Simulation summary

According to DFT-PBEsol, perovskite-phase SrZrO3 with Hf occupying 6 of the Zr sites in 8 formula units (single quasirandom atomic arrangement, relaxed to σij = 0) (remark: not checked against measurements) has a relative energy ΔE referenced to 0.25 perovskite SrZrO3 and 0.75 perovskite SrHfO3 of 0.5 meV per formula unit.